r2SCAN gives a cadmium substitutional on zinc in chalcopyrite ZnGeAs2 (substitution level 1/8) a substitution energy of 0.48 eV. PBE predicts that the (11-20) surface of rhombohedral Al4C3 (space group R-3m) (6.7 Å film) has an electron affinity of 3.21 eV.